Simulation summary

AM05 run on ZrTiRu₂N₄ in #47 finished: calculated energy gap = 0.00 eV
evGW0@PBEsol run on In₂Ga₄PAs₅ in #25, -3.6% [001] uniaxial strain, lateral dimensions fixed finished: calculated energy gap = 1.19 eV
HSE06 hybrid DFT run on GeSn₆C in #156, (0001) biaxial strain, ε = +2.4% finished: calculated energy gap = 0.00 eV
DFT-LDA run on Ge4STe3 in R-3m finished: calculated energy gap = 0.00 eV
HSE06+D3 run on O in #136, under an applied pressure of 1.5 GPa finished: calculated energy gap = 3.53 eV
revM11 run on chalcopyrite CdSiAs2 in I-42d finished: calculated energy gap = 5.27 eV [experimental value: band gap 1.52 eV]
r²SCAN+rVV10 run on Mg₂GaAl₂ in #10 finished: calculated energy gap = 0.00 eV
HISS run on La₃Y₃Bi₃Te₂Se in #8 finished: calculated energy gap = 0.00 eV